DFT results

GW (G0W0@PBE) run on SiC in P3m1 finished: calculated minimum direct band gap = 3.108 eV; vs experiment: SiC (3C, F-43m): smallest direct gap = 6.0 eV (298 K)
TPSS run on fluorite-type ScH₂ in Fm3̄m, +3% biaxial strain in the (001) plane, other dimensions held finished: D(E) averaged from about 0.2 eV below to about 0.2 eV above EF = 0.246 states/eV per atom, average band velocity magnitude at EF = 5.503 10⁵ m/s
Stillinger-Weber (force field) run on ordered Cd₀.₅Hg₀.₅S₀.₅Te₀.₅ in R3m finished: single-crystal elastic constant C44 = 19.69 GPa, isotropic Poisson ratio (VRH) = 0.322, longitudinal acoustic velocity (polycrystalline average) = 3.417 km/s, transverse acoustic velocity vT in polycrystalline form = 1.753 km/s, elastic-constant Debye temperature TD = 190.0 K
MACE-MPA-0 (machine-learned potential) run on FePdB₂ in I4̄m2 finished: minimum optical phonon frequency ω_min at the Γ point (imaginary modes negative) = 99.34 cm-1
PBEsol run on Cd2SSe in P-4m2 finished: calculated minimum direct band gap = 0.684 eV
PBE run on TiTa₂NbO₈ in Cmmm finished: ρ = 7.419 g/cc, average nearest-neighbour interatomic distance = 2.031 angstrom, unit-cell edge length a = 6.836 angstrom, length of lattice vector b = 6.907 angstrom, unit cell dimension c = 5.979 angstrom, average nearest-neighbor distance at the 6-coordinate Ta site = 2.040 angstrom
PBEsol run on HfZn2Al in P4/mmm finished: single-crystal elastic constant C13 = 75.40 GPa, single-crystal elastic constant C33 = 191.6 GPa, single-crystal elastic constant C44 = 86.04 GPa, isotropic Poisson ratio (VRH) = 0.230, longitudinal acoustic velocity (polycrystalline average) = 4.969 km/s, transverse acoustic velocity vT in polycrystalline form = 2.942 km/s
PBEsol run on MgCu2-type CaAl₂, +1% biaxial strain in the (001) plane finished: ρ = 2.460 g/cc, average nearest-neighbour interatomic distance = 2.971 angstrom, shortest bond length from Ca to its first coordination sphere = 3.285 angstrom, largest Ca–ligand distance in the first coordination shell = 3.455 angstrom, strain perpendicular to the (001) plane = -0.430 %; vs experiment: unstrained CaAl2 (Fd-3m): density = 2.405 g/cm³ (X-ray density)
PBE+U run on Ba₂MnTl₂O₆ in I4/mmm finished: maximum local spin moment = 4.140 Bohr magnetons
PBEsol run on Si₃GeN₄SeO in P1, P1 order with 42% unlike pairs finished: ρ = 3.864 g/cc, average nearest-neighbour interatomic distance = 1.768 angstrom, unit-cell edge length a = 5.599 angstrom, length of lattice vector b = 7.349 angstrom, unit cell dimension c = 7.450 angstrom
revPBE+D3(BJ) run on In2AlN3 in Cmc21, -2.4% biaxial strain in the (100) plane finished: me* = 0.15 m_e
PBE run on fcc Au finished: single-crystal elastic constant C44 = 29.68 GPa, isotropic Poisson ratio (VRH) = 0.432, longitudinal acoustic velocity (polycrystalline average) = 3.090 km/s, transverse acoustic velocity vT in polycrystalline form = 1.066 km/s, elastic-constant Debye temperature TD = 138.1 K; vs experiment: C44 = 42 GPa (fcc), Poisson's ratio = 0.42 (hard drawn), longitudinal speed of sound = 3240 m/s (293 K, hard-drawn), transverse speed of sound = 1.2 km/s (approximate), Debye temperature = 165 K (low-temperature value)
PET-OMat-S (machine-learned potential) run on Ag₄Te₃ in R3̄m finished: ΔEf = -0.02 eV per atom
LDA run on TaWCN in P3m1 finished: ΔEf = -0.82 eV per atom
PBE run on ordered LuTa₀.₅Nb₀.₅O₄ in P2, -1.2% biaxial strain in the (010) plane finished: cell volume per atom = 12.2 Å3/atom
PET-OMat-S (machine-learned potential) run on C11b Cr₂Al finished: cell volume per atom = 12.9 Å3/atom
GLLB-SC run on Al4P3As in Cm, -2.4% uniaxial strain along [010] finished: me* = 0.33 m_e
PBE+D3(BJ) run on ReSTe in P3m1 finished: ρ = 9.521 g/cc, average nearest-neighbour interatomic distance = 2.527 angstrom, unit-cell edge length a = 3.277 angstrom, unit cell dimension c = 25.94 angstrom, average nearest-neighbor distance at the 6-coordinate Re site = 2.562 angstrom
rev-vdW-DF2 run on Sn₂Si₄C₃Ge₃ in P3m1, at 1 GPa finished: ΔV/V0 = -1.376 %
LDA run on Cr₄OS₃I₄ in Pmm2 finished: maximum local spin moment = 2.861 Bohr magnetons
PET-OMat-S+D3(BJ) (machine-learned potential) run on ordered In₀.₇₅Ga₀.₂₅Se₀.₅S₀.₅ in P3m1 finished: Hill shear modulus = 15.81 GPa, E_VRH = 40.43 GPa, single-crystal elastic constant C11 = 74.18 GPa, single-crystal elastic constant C12 = 23.84 GPa, single-crystal elastic constant C13 = 12.62 GPa, single-crystal elastic constant C33 = 41.81 GPa
r2SCAN+rVV10 run on TeCrO₆ in Amm2, on the lattice of WCrO6 finished: calculated VBM–CBM gap = 0.00 eV
GFN1-xTB (tight binding) run on Ge₂Si in I4̄m2, +2% biaxial strain in the (001) plane, other dimensions held finished: minimum optical phonon frequency ω_min at the Γ point (imaginary modes negative) = 73.48 cm-1
PBEsol run on ZB InP finished: ρ = 4.767 g/cc, average nearest-neighbour interatomic distance = 2.545 angstrom, unit-cell edge length a = 5.878 angstrom, average nearest-neighbor distance at the 4-coordinate In site = 2.545 angstrom; vs experiment: density = 4.787 g/cm³ (300 K), a = 5.87 Å (cubic, single crystal)